Task: estimate the r2SCAN with spin–orbit coupling result for rhombohedral silicon monophosphide in R$\bar{3}$m (remark: The undoped crystal's own electrons and holes change the coefficient by 10 μV/K or more up to 10¹⁸ per cm³ at 600 K and up to 10¹⁹ at 900 K, and the second set's often at heavier doping and lower temperature too. Those values hang on the gap, and on giving electrons and holes the same relaxation time. r2SCAN usually makes a gap too narrow. HSE06 gives these bands a gap of 1.09 eV).
Answer: intrinsic conductivity normalised by the relaxation time τ at 600 K 0.011 ×10¹⁸ per Ω m s and intrinsic conductivity normalised by the relaxation time τ at 900 K 0.20 ×10¹⁸ per Ω m s

Task: estimate the r2SCAN with spin–orbit coupling result for monoclinic InSbTe$_3$ in P2$_1$/m (remark: The undoped crystal's own electrons and holes change the coefficient by 10 μV/K or more up to 10²⁰ per cm³ at 300 K, up to 10²¹ at 600 K and up to 10²¹ at 900 K, and the second set's often at heavier doping and lower temperature too. Those values, of which some even have their sign reversed, hang on the overlap, and on giving electrons and holes the same relaxation time. r2SCAN can close a real gap. HSE06 gives these bands no gap).
Answer: intrinsic σ/τ along the most conductive axis at 300 K 14 ×10¹⁸ per Ω m s, intrinsic σ/τ along the most conductive axis at 600 K 22 ×10¹⁸ per Ω m s, intrinsic σ/τ along the most conductive axis at 900 K 32 ×10¹⁸ per Ω m s, σ/τ (no doping, second principal direction, T = 300 K) 14 ×10¹⁸ per Ω m s, σ/τ (no doping, second principal direction, T = 600 K) 22 ×10¹⁸ per Ω m s and σ/τ (no doping, second principal direction, T = 900 K) 31 ×10¹⁸ per Ω m s

Q: What does r2SCAN with spin–orbit coupling give for Sr2SnS3 in Immm?
A: The intrinsic conductivity normalised by the relaxation time τ at 900 K is 0.0011 ×10¹⁸ per Ω m s.

Q: What does r2SCAN with spin–orbit coupling give for HgCd4Te5 in R3m (remark: The undoped crystal's own electrons and holes change the coefficient by 10 μV/K or more up to 10¹⁸ per cm³ at 600 K and up to 10¹⁹ at 900 K, and the second set's often at heavier doping and lower temperature too. Those values, of which some even have their sign reversed, hang on the gap, and on giving electrons and holes the same relaxation time. r2SCAN usually makes a gap too narrow. HSE06 gives these bands a gap of 0.75 eV)?
A: The intrinsic conductivity normalised by the relaxation time τ at 300 K is 0.00037 ×10¹⁸ per Ω m s, the intrinsic conductivity normalised by the relaxation time τ at 600 K is 0.050 ×10¹⁸ per Ω m s and the intrinsic conductivity normalised by the relaxation time τ at 900 K is 0.31 ×10¹⁸ per Ω m s.

Task: estimate the r2SCAN with spin–orbit coupling result for tetragonal Ta$_3$B$_2$ in P4/mbm (remark: The undoped crystal's own electrons and holes change the coefficient by 10 μV/K or more up to 10²¹ per cm³ at 300 K, up to 10²¹ at 600 K and up to 10²¹ at 900 K, and the second set's often at heavier doping and lower temperature too. Those values hang on the overlap, and on giving electrons and holes the same relaxation time. r2SCAN can close a real gap).
Answer: intrinsic conductivity normalised by the relaxation time τ at 300 K 430 ×10¹⁸ per Ω m s, intrinsic conductivity normalised by the relaxation time τ at 600 K 420 ×10¹⁸ per Ω m s and intrinsic conductivity normalised by the relaxation time τ at 900 K 420 ×10¹⁸ per Ω m s

Task: estimate the r2SCAN with spin–orbit coupling result for monoclinic cobalt diantimonide in P2$_1$/c (remark: The undoped crystal's own electrons and holes change the coefficient by 10 μV/K or more up to 10²⁰ per cm³ at 300 K, up to 10²⁰ at 600 K and up to 10²¹ at 900 K, and the second set's often at heavier doping and lower temperature too. Those values, of which some even have their sign reversed, hang on the overlap, and on giving electrons and holes the same relaxation time. HSE06 gives these bands no gap).
Answer: intrinsic conductivity normalised by the relaxation time τ at 300 K 16 ×10¹⁸ per Ω m s, intrinsic conductivity normalised by the relaxation time τ at 600 K 25 ×10¹⁸ per Ω m s and intrinsic conductivity normalised by the relaxation time τ at 900 K 35 ×10¹⁸ per Ω m s

Task: estimate the r2SCAN with spin–orbit coupling result for rhombohedral TlPrTe$_2$ in R$\bar{3}$m (remark: The undoped crystal's own electrons and holes change the coefficient by 10 μV/K or more up to 10¹⁸ per cm³ at 900 K, and the second set's often at heavier doping and lower temperature too. Those values hang on the gap, and on giving electrons and holes the same relaxation time. r2SCAN usually makes a gap too narrow. In the DFT code and without spin-orbit coupling, HSE06 gives these bands a gap of 0.95 eV).
Answer: intrinsic conductivity normalised by the relaxation time τ at 600 K 0.011 ×10¹⁸ per Ω m s and intrinsic conductivity normalised by the relaxation time τ at 900 K 0.16 ×10¹⁸ per Ω m s

Q: What does HSE06 with spin–orbit coupling give for triclinic Sr$_2$WN$_3$ in P$\bar{1}$?
A: The intrinsic σ/τ along the most conductive axis at 900 K is 0.00045 ×10¹⁸ per Ω m s, the σ/τ (no doping, second principal direction, T = 900 K) is 0.00036 ×10¹⁸ per Ω m s and the smallest principal value of intrinsic σ/τ at 900 K is 0.00031 ×10¹⁸ per Ω m s.